First-principles data

formula & symmetry & system & theory & result \\
\hline
BaFe2TiO6 & R3 & on the lattice of BaFe2HfO6 & GGA-PBEsol & maximum local spin moment 3.669 μB \\
GeSiN2O & Cm & -2.25% biaxial strain in the (100) plane & GGA-PBEsol & average electron effective mass 0.42 mₑ \\
In7AlP6Sb2 & Pm, #6 & - & GGA-PBEsol & V/N 26.8 Å3/atom \\
SnSi2CGe2 & P3m1, #156 & - & optB86b-vdW & formation energy 0.28 eV/atom \\